First-principles data

DFT (r2SCAN) run on amorphous ternary oxide containing gallium and zinc in a mole ratio of 2 to 1, Ga atom (bonded to 4 O; 3.06 Å from the defect) at interstitial H (charge -1; as a hydroxyl; nearest metals Zn at 2.2 Å, Zn at 2.5 Å, Ga at 2.5 Å, Ga at 2.7 Å and Ga at 2.7 Å) (remark: such values missed their lab check; a learned potential made the glass; the structure isn't a minimum in HSE06; metals trap two of the electrons; includes a lasting rearrangement of the glass) finished: ⁷¹Ga C_Q = 15.7 MHz, electric field gradient asymmetry parameter = 0.49
r2SCAN+rVV10 run on Hf(C5H5)(NMe2)3 on clean copper (100), undissociated, 0.99 molecules/nm² finished: shortest bond from adsorbate N to surface Cu = 2.13 Å, largest change in Hf–N bond distance upon adsorption = 0.125 Å, largest change in Hf–C bond distance upon adsorption = 0.071 Å, largest change in C–N bond distance upon adsorption = 0.019 Å
r2SCAN on HSE06 geometries run on Ga1 In1 O4 Zn1 in P2/m, Re-on-Ga substitution, Ga and Zn ordered in rows, charge +1, spin 3/2, about C1 symmetry, nucleus: O with 1 Ga at 1.87 Å, 1 Re at 1.99 Å and 1 Zn at 2.08 Å, 1.99 Å from the atom with the most spin (remark: in a test radical the isotropic part was over 25% off the all-electron value) finished: ¹⁷O A_iso = -30.4 MHz, electron–nuclear dipolar coupling constant T for ¹⁷O (A∥ = A_iso + 2T) = 3.91 MHz
rev-vdW-DF2 run on Ir(cod)Cp adsorbed on Ir(111) precovered with 1.2 (Cp) per nm², 1.61 nm² cell, cod: 1,5-cyclooctadiene finished: r_max(Ir–C), adsorbate-internal bonds = 2.32 Å, d_max(C-C) within the adsorbate = 1.54 Å